compound & symmetry & case & theory & remark & result \\
\hline
FeB-type manganese monoboride & - & under an applied pressure of 4.5 GPa & LDA & - & density of states within about 0.2 eV of the Fermi level 0.811 states/eV per atom; spin polarisation near the Fermi level 28.66 %; largest spin moment on one atom 1.532 μB \\
ZrN (zirconium nitride) & Fm$\bar{3}$m, #225 & under an applied pressure of 10 GPa & revTPSS & - & density of states within about 0.2 eV of the Fermi level 0.316 states/eV per atom; mean Fermi velocity 10.61 10⁵ m/s \\
VSeTe & - & nanosheet, uniaxially strained in-plane by +0.75%, normal to a shortest lattice vector & PBE & - & density of states within about 0.2 eV of the Fermi level 0.297 states/eV per atom; spin polarisation near the Fermi level -18.93 %; largest spin moment on one atom 0.869 μB \\
TaNbCN & Pmm2, #25 & - & PW91 & - & density of states within about 0.2 eV of the Fermi level 0.552 states/eV per atom; mean Fermi velocity 3.656 10⁵ m/s \\
HfZrCN & P3m1, #156 & uniaxial strain ∥ [1$\bar{1}$00]: -2.4% & r2SCAN & - & density of states within about 0.2 eV of the Fermi level 0.283 states/eV per atom; mean Fermi velocity 5.605 10⁵ m/s; energy relative to the unstrained cell 9.647 meV/atom; uniaxial stress, positive in tension -10.39 GPa \\
marcasite-type nickel diantimonide & - & - & RPBE & - & density of states within about 0.2 eV of the Fermi level 0.430 states/eV per atom \\
ordered Sn$_{0.5}$Ge$_{0.25}$Si$_{0.25}$ & Pmm2, #25 & uniaxial strain ∥ [100]: -0.75% & PBE & doubtful & density of states within about 0.2 eV of the Fermi level 0.074 states/eV per atom \\
TaCoNiAl & P4mm & - & r2SCAN & - & density of states within about 0.2 eV of the Fermi level 0.677 states/eV per atom; mean Fermi velocity 3.439 10⁵ m/s \\
PdCu$_3$InBi & P$\bar{6}$m2, #187 & under an applied pressure of 2 GPa & PBE & doubtful & density of states within about 0.2 eV of the Fermi level 0.318 states/eV per atom \\
ZnPt$_2$In$_3$ & R3m, #160 & - & SCAN & - & density of states within about 0.2 eV of the Fermi level 0.390 states/eV per atom \\
C15 CaPd$_2$ & Fd$\bar{3}$m, #227 & - & r²SCAN+rVV10 & - & density of states within about 0.2 eV of the Fermi level 0.506 states/eV per atom \\
MoReS2Se2 & P3m1 & - & LDA & - & density of states within about 0.2 eV of the Fermi level 0.478 states/eV per atom \\
Ti3NiSi4 & Pm & -1.5% uniaxial strain along [001] & PBE & - & density of states within about 0.2 eV of the Fermi level 0.517 states/eV per atom; energy relative to the unstrained cell 0.343 meV/atom; uniaxial stress, positive in tension -0.514 GPa \\
CoNi$_3$Ge$_4$ & Pm, #6 & biaxially strained by -1.2% in the (001) plane & PBEsol & - & density of states within about 0.2 eV of the Fermi level 0.326 states/eV per atom; energy relative to the unstrained cell 2.914 meV/atom; mean in-plane stress, positive in tension -2.988 GPa \\
NiCu$_5$ & C2/m, #12 & (001) biaxial strain, ε$_∥$ = +2%, ε$_⊥$ = 0 & WC & - & density of states within about 0.2 eV of the Fermi level 0.435 states/eV per atom \\
MoReTe$_4$ & P$\bar{6}$m2, #187 & under an applied pressure of 6 GPa & optB88-vdW & - & density of states within about 0.2 eV of the Fermi level 0.608 states/eV per atom \\